First-principles data

## 2H delafossite YCuO2, +1.2% (10-10) biaxial strain
DFT (r2SCAN) results
remark: doubtful
hole mass (harmonic mean over directions): 4.232 m_e

## ZnCdHg4Se2Te4 in C2
BEEF-vdW results
remark: doubtful: it includes the strain energy of another functional's geometry
energy of formation: -0.14 eV/atom

## LaNi4Ge in Cmmm
DFT (r2SCAN) results
density of states within about 0.2 eV of the Fermi level: 0.627 states/eV per atom

## SiH3F in No. 14
r²SCAN+D4 results
mean electron mass: 0.87 m_e

## InBNSb in No. 156
SevenNet-0 (machine-learned potential) results
remark: doubtful: it relaxed to a cell whose proportions differ from the given one's by over 8%
volume: 16.1 Å³/atom

## InAl3Se4 in No. 186
r²SCAN+D3(BJ) results
energy of formation: -0.76 eV/atom

## Sr2Ir in C2/m
DFT (r2SCAN) results
shortest distance from Ir to another atom: 2.554 Å

## Ag6Si in No. 123
DFT (PBEsol) results
lowest optical phonon at the zone centre (negative if imaginary): 82.03 cm⁻¹